DFT results

Cl6InLu (space group C2/m) by rev-vdW-DF2 => total-energy difference E − E(ordered C2/c) 3.312 meV atom⁻¹
CsO2Rb (space group Aem2), C2 ordering, 50% unlike pairs by DFT (PBEsol) => total-energy difference E − E(ordered C2/c) 0.393 meV atom⁻¹